Calculated properties

Task: estimate the DFT (r2SCAN) result for sigma-5 (310)[001] symmetric tilt grain boundary in fcc Al with H impurity (one solute per 1.01 nm² of boundary area) (remark: only its sign was checked against measurements).
Answer: Rice-Wang ΔW_sep per solute, most favorable free-surface site on either side of the fracture (< 0 embrittling) -0.56 eV and change in work of separation per unit area (solute at its most stable site on either fracture surface) -0.09 J m-2

Q: What does hybrid DFT (HSE06) give for the H(i)-Se(As) complex in cubic gallium arsenide (charge +1, spin 1/2, about C3v symmetry, nucleus: As with 4 Ga at 2.44 to 2.45 Å, 8.56 Å from the atom with the most spin, mean of 3 alike) (remark: this charge is never the stable one; the isotropic part lacks core polarization; in a test radical the isotropic part was over 25% off the all-electron value)?
A: The smallest-magnitude principal value of the ⁷⁵As hyperfine tensor is 15.1 MHz, the ⁷⁵As hyperfine principal component A_2 (ordered by magnitude) is 15.6 MHz and the largest-magnitude principal value of the ⁷⁵As hyperfine tensor is 27.2 MHz.

Task: estimate the r²SCAN+rVV10 result for the reaction Si-Si + CH3OH → Si-OCH3 + H-Si of one molecule with one Si-Si bond in hydrogenated amorphous silicon, with 10% H (modelled as H12Si108) (at one 2.47 Å bond picked for a low transition state, with the attacked Si bonded to 4 Si, and the leaving Si to 4 Si at angles of 102°, 104° and 135° to the bond, with the molecule beside it, before it reacts) (remark: a learned potential made the glass; other bonds change too).
Answer: partial charge of the attacked silicon from Bader analysis -0.02 e, q_Bader(leaving Si) 0.08 e, partial charge (Bader) on the molecule's O -1.29 e and QTAIM charge of the transferred H atom 0.65 e

Q: What does PW6B95-D3(BJ)//ωB97X-D3(BJ) give for the pre-reactive complex for gas-phase ligand exchange between NbI5 and Al(CH3)2Cl to form NbClI4 and Al(CH3)2I (singlet state) (remark: not checked against measurements)?
A: The enthalpy relative to the separated reactants at 298 K is -43.4 kJ/mol.

Q: What does optB88-vdW//rev-vdW-DF2 give for the MoO(OH)Cl2* + H* -> MoOCl2* + H2O* step on the Si-terminated Mo5Si3(110) slab (remark: this method puts whole depositions too far uphill; a bond is so stretched that an adsorbate may be little more than its pieces)?
A: The surface reaction energy ΔE, each adsorbate in its own cell is 1.01 eV.

Task: estimate the hybrid DFT (HSE06) result for Be on B's site next to a vacancy of N in h-BN in P63/mmc (at the measured lattice, charge +1, spin 1/2, about Cs symmetry, nucleus: B with 3 N at 1.40 to 1.48 Å, 2.57 Å from the atom with the most spin, mean of 2 alike) (remark: this charge is never the stable one; in a test radical the isotropic part was over 25% off the all-electron value).
Answer: A(¹¹B) principal value (smallest in magnitude) 6.17 MHz, intermediate-magnitude principal value of the ¹¹B hyperfine tensor 6.53 MHz, largest-magnitude principal value of the ¹¹B hyperfine tensor 9.36 MHz and core contribution to A_iso(¹¹B) -0.06 MHz

Q: What does rev-vdW-DF2 give for CH3N(CH2)CH3 on Al/Cu-terminated η2-CuAl(001) (axis setting b < c < a) (remark: this method missed its lab check)?
A: The ΔE_form with CH4, NH3 and H2 gases as the energy reference is 1.54 eV.

Q: What does r²SCAN+rVV10 give for C2H4/Si(111):Cl, with each top-layer Si bonded to a single Cl (molecular adsorption, coverage 0.87 nm⁻²)?
A: The net Bader charge of the adsorbate is 0.00 e and the ΔE_vac on adsorption is -0.01 eV.

Q: What does rev-vdW-DF2 give for the reaction Al(C2H5)2(Cp)* → Al(C2H5)2* + (Cp)* on Al-terminated θ-CuAl2(001) (remark: this method missed its lab check; an adsorbate's ring lies on the surface, and has nearly left its metal)?
A: The forward barrier E_a,fwd, referenced to the adsorbed reactant is 0.25 eV.

Q: What does rev-vdW-DF2 give for an adsorbed In5 cluster on the basal plane of monolayer 1T-SnS2 (not reacted with the substrate) (remark: the same calculation in r2SCAN+rVV10 missed its lab check)?
A: The ΔE(upright or heaped − flat-lying) is 0.28 eV.

Q: What does harmonic transition-state theory on rev-vdW-DF2 give for Ir(CH2CHCH2)(CO)3* → Ir(CH2CCH2)(CO)3* + H* on Ir(211) precovered with 2.2 CH2CHCH2/nm² (surface cell area 1.82 nm²) (remark: this method missed its lab check on clean surfaces' barriers; it may split as it lands; may be too fast, as any rise to the separated fragments isn't counted)?
A: The log₁₀ of the forward rate constant k_f (s⁻¹) at 200 °C is 10.0, the log₁₀ of the forward rate constant k_f (s⁻¹) at 300 °C is 10.4 and the log₁₀ of the forward rate constant k_f (s⁻¹) at 400 °C is 10.6.

Task: estimate the PBEsol ΔSCF on r²SCAN+rVV10 geometries result for an F atom (in F3Si; bonded to Si, and to Hf of the surface) of reacted SiF4 (split into F3Si (on Hf and O) and F (on Hf)) on clean monoclinic HfO2(001) surface (adsorption density 0.95 nm⁻²) (remark: not checked against measurements; the surface is metastable, as it has a lower form; other products may be lower).
Answer: F 1s core-level shift (CLS) from the line of F bound to Si in gas-phase SiF4 -0.67 eV

Task: estimate the r²SCAN + T-matrix and Boltzmann transport result for the point defect Au(Si) in zinc-blende GeSi (ordered model, q = +1, without phonon-carrier scattering) (remark: this method missed its lab check on dopants that give free carriers; rough, as it's largely extrapolated to long waves; rough, as its electronic state depends on the k-points; the real, disordered material conducts heat much less well; sensitive to a small gap between the defect's levels).
Answer: lattice thermal conductivity at 300 K for a defect concentration of 1 × 10²¹ cm⁻³ 4.12 W/m·K

Q: What does CCSD(T) with measured sublimation enthalpies and rev-vdW-DF2's formation energy of the solid give for the reaction NiCp(NO)(g) + 2 SiH3CH3(g) → NiSi2(s) + 3/4 CpH(g) + 5/8 C2H2(g) + HCN(g) + CO(g) + 41/8 H2(g)?
A: The ΔH_r at 298 K is 0.78 eV.

Task: estimate the hybrid DFT (HSE06) result for the Zn(Ga)-Zn(Ga) complex in zinc-blende gallium phosphide (charge -1, spin 1/2, about C2v symmetry, nucleus: Ga with 4 P at 2.36 to 2.38 Å, 5.91 Å from the atom with the most spin, mean of 2 alike) (remark: probably depends on the cell's size).
Answer: net spin within the atom's Voronoi cell 0.010 electrons, l = 0 projected spin population in the atom's PAW sphere -0.001 electrons, p-projected spin magnetization within the atom's PAW sphere 0.009 electrons and d contribution to the site's PAW-sphere spin magnetisation 0.005 electrons

Task: estimate the PBEsol on r²SCAN geometries result for an Au atom inserted into amorphous Ru50Zr50 (largest-void insertion with ionic relaxation, mean of the per-site values) (remark: not checked against measurements; a learned potential made the glass).
Answer: solution energy relative to bulk Au -0.43 eV and E_sol at the TS of the minimum-barrier hop (vs. bulk Au) 0.59 eV

Task: estimate the HSE06 ΔSCF on r²SCAN geometries result for a Zn atom (neighbours O at 1.94, 1.95, 2.01, 2.35 and 2.41 Å; nearest metal Zn at 3.00 Å; 2.47 Å from the defect) at interstitial H (charge +1; as a hydroxyl; nearest metals Zn at 2.4 Å, Zn at 2.5 Å, Zn at 2.5 Å, In at 2.6 Å and Zn at 2.6 Å) in amorphous indium zinc oxide with an atomic In:Zn ratio of 1:2 (remark: not checked against measurements; a learned potential made the glass; without the cell's charged background, about 0.2 eV higher per unit of positive charge).
Answer: Zn 2p core-level binding energy shift relative to the Zn average in the defect-free film 0.08 eV

Task: estimate the DFT (r2SCAN) result for the point defect Ar(i) in tantalum in Im-3m, no. 229 (at 1 bar Ar, assuming no compound formation) (remark: not checked against measurements).
Answer: log₁₀ solubility of Ar (Ar/host atomic ratio) at 100 °C -123.4, log₁₀ solubility of Ar (Ar/host atomic ratio) at 400 °C -71.3 and log₁₀ solubility of Ar (Ar/host atomic ratio) at 800 °C -47.1

Task: estimate the DFT (PBEsol) result for the band of the C-C stretch of CH2 bonded to C and Si (mixed with the rock of CH3 bonded to C; the higher in wavenumber of 2 such; one mode per cell) at the reacting site after the step N-H* + Si(nPr)(OMe)3 → N-Si(nPr)(OMe)2* + MeOH on β-Si3N4(0001) with 6.0 NH2 and 6.0 NH per nm² (1.5 nm² cell) (remark: not checked against measurements; the product may have lower forms; rough, from few k-points).
Answer: infrared intensity per cell, sum of the two in-plane polarizations 52 km/mol

Task: estimate the PBEsol on HSE06 geometries result for the point defect Ir(i) in alpha-quartz silica in P3221, no. 154 (charge +2, spin 1/2, about C1 symmetry, nucleus: O with 2 Si at 1.62 to 1.64 Å, 2.78 Å from the atom with the most spin).
Answer: ¹⁷O isotropic hyperfine coupling constant -12.3 MHz, ¹⁷O anisotropic hfi parameter (A∥ − a)/2 -5.43 MHz, oxygen-17 quadrupole coupling constant (QCC) -5.01 MHz and net spin within the atom's Voronoi cell 0.039 electrons

Task: estimate the r²SCAN on HSE06 geometries result for the point defect Pd(Ti) in rutile titanium dioxide (charge -2, spin 1, about D2h symmetry, nucleus: Ti with 6 O at 1.86 to 2.01 Å, 2.93 Å from the atom with the most spin, mean of 2 alike) (remark: hardly checked against measurements for such a metal; much of the isotropic part may be the PAW potential's error; the orbital term is left out, and may be large; in a test radical the isotropic part was over 25% off the all-electron value).
Answer: isotropic part of the ⁴⁷Ti hyperfine tensor 0.72 MHz

Q: What does DD-RSH-CAM give for the point defect K(Sb) in rhombohedral antimony telluride?
A: The nearest-neighbour K–Te distance, charge state -2 is 3.28 angstrom and the K off-site displacement, q = -2 is 0.07 angstrom.

Q: What does optB88-vdW//rev-vdW-DF2 give for HCOO(ads) on Rh(111) with an initial EtCp coverage of 1.9 per nm² (surface cell area 1.57 nm²) (remark: the same calculation in rev-vdW-DF2 missed its lab check on clean surfaces; the clean surface's cell may differ in width)?
A: The weakening of adsorption relative to the clean surface (positive if weaker) is -0.09 eV.

Task: estimate the RPBE//rev-vdW-DF2 result for the reaction Ru(Me-amd)2(CO)2* → Ru(Me-amd)2(CO)* + CO* on Ru(0001) precovered with 13.2 Al per nm² (1.59 nm² cell, Me-amd: N,N'-dimethylacetamidinate) (remark: the surface itself rearranges; the search may have missed a lower arrangement of the layer).
Answer: energy of the activated complex relative to the reactant in the gas phase 3.02 eV